Computed values

Formula & Space group & Case & Functional & Remark & Result \\
\hline
In$_{3}$La$_{4}$Zn & P4/mmm, No. 123 & (1 0 0) surface, outermost layer ZnIn$_{3}$, subsurface 4 La & r2SCAN & - & work function 4.16 eV \\
S$_{4}$Sc$_{2}$Zn & Fd-3m, No. 227 & H at an interstitial site (H$_\text{i}$), in the growth that favours it most & r2SCAN with HSE06 band edges & - & formation energy with Fermi level at valence band top (charge +1) 0.26 eV; formation energy with Fermi level at valence band top (charge 0) 1.81 eV; formation energy with Fermi level at valence band top (charge -1) 3.50 eV \\
β-Si3N4 & P63/m & B on N's site, site 2c at 1/3 2/3 0.25 & r2SCAN with HSE06 band edges & - & zero phonon line (hole capture at charge -1) 3.58 eV; relaxation energy (hole capture at charge -1) 0.95 eV; mean phonon energy (hole capture at charge -1) 76 meV; lower bound on the Huang Rhys factor (hole capture at charge -1) 12.5; classical barrier to nonradiative capture (hole capture at charge -1) 1.80 eV; emission peak if radiative (hole capture at charge -1) 2.62 eV \\
Sr7GeN6 & Pbcn & N on Ge's site, in equilibrium with the phases into which the crystal would decompose & r2SCAN with HSE06 band edges & - & formation energy with Fermi level at valence band top (charge -1) 6.45 eV; formation energy with Fermi level at valence band top (charge -2) 8.65 eV; formation energy with Fermi level at valence band top (charge -3) 11.15 eV \\
Ba$_{4}$MnO$_{8}$Ta & Cmmm, No. 65 & (0 1 0) surface, outermost layer Ba$_{2}$O$_{2}$, subsurface MnTaO$_{4}$ & r2SCAN+U & - & moment within spheres of topmost atoms (Mn) 3.35 μB \\
CaF2 & Fm-3m & Y on Ca's site next to Y on Ca's site & HSE06 & - & binding energy (positive if they attract) (Fermi level at the host's own trapped hole's level) -0.50 eV; binding energy (positive if they attract) (Fermi level at mid-gap) -0.50 eV \\
Ag6CoF12 & R-3 & (11-20) surface, ending in Ag over F & r2SCAN & - & tensile surface stress averaged over directions 0.4 N/m \\
stannite Cu2CdSnS4 & I-42m & Sn on Cu's site & r2SCAN with HSE06 band edges & further charges may be stable & transition level above valence band (+3/+2) 0.04 eV; transition level below conduction band (+3/+2) 1.02 eV; transition level above valence band (+2/+1) 0.23 eV; transition level below conduction band (+2/+1) 0.84 eV; transition level above valence band (+1/0) 1.05 eV; transition level below conduction band (+1/0) 0.01 eV \\
D019 Co$_{3}$Mo & - & (10-10) surface, outermost layer 2 Co, subsurface MoCo & r2SCAN & - & tensile surface stress averaged over directions 2.0 N/m \\
F$_{7}$IrTl$_{3}$ & Cm, No. 8 & - & r2SCAN+rVV10 & - & magnetic moment 0.00 μB per atom \\
La$_{4}$O$_{7}$S$_{3}$Si$_{2}$ & I4$_{1}$/amd, No. 141 & F-on-O substitution (F$_\text{O}$), site 32i at 0.12 0.11 0.04, in the growth that favours it most & r2SCAN with HSE06 band edges & - & formation energy with Fermi level in mid gap 0.85 eV \\
magnesium diselenite & Pbcn, No. 60 & Pm-on-Mg substitution (Pm$_\text{Mg}$) & HSE06 & 4f levels left out & transition level above valence band (+1/-1) 3.09 eV; transition level below conduction band (+1/-1) 1.31 eV \\
MgS$_{2}$Zn & P-4m2, No. 115 & Mg self-interstitial (Mg$_\text{i}$), in the growth that favours it most & r2SCAN with HSE06 band edges & - & formation energy with Fermi level at valence band top (charge +2) -2.28 eV; formation energy with Fermi level at valence band top (charge 0) 3.90 eV \\
trirutile zinc tantalate & - & N-on-O substitution (N$_\text{O}$), site 4f at 0.31 0.31 0 & r2SCAN with HSE06 band edges & - & unpaired electrons (charge +1) 2; unpaired electrons (charge 0) 1; unpaired electrons (charge -1) 0.00 \\
defect chalcopyrite HgAl2Se4 & I-4 & Se on Al's site, site 2b at 0 0 0.5 & r2SCAN with HSE06 band edges & further charges may be stable & unpaired electrons (charge +1) 0.00; unpaired electrons (charge 0) 1; unpaired electrons (charge -1) 0.00 \\
La4NiSi3 & Pmm2 & (011) surface, ending in 2 La over NiSi and, on the other side, ending in 2 La over 2 Si & r2SCAN & - & mean surface energy 1.14 J/m²; mean tensile surface stress averaged over directions 1.1 N/m \\